Cs2GeO3 in P21/c; r2SCAN; formation energy: -1.89 eV/atom